First-principles data

CdMg2Zn2STe4 (Cm)
functional: HSE12
volume: 29.8 Å³ per atom

rhombohedral Y2SiS (R-3m)
functional: r2SCAN meta-GGA
volume: 23.4 Å³ per atom

monoclinic AsNO (Cc)
functional: GGA-PBEsol
volume: 15.2 Å³ per atom

orthorhombic V5Fe (Cmmm)
functional: HSE06 hybrid DFT
volume: 12.3 Å³ per atom